First-principles data

Formula; Space group; Theory; Remark; Rb₂PdF₃Br–Rb₂PdCl₃Br mixing energy (Amm2 endmembers as reference) [meV atom⁻¹]
Rb₂PdCl₂FBr; Amm2; r2SCAN meta-GGA; doubtful: the cell and its end members may not have kept one structure; 12.02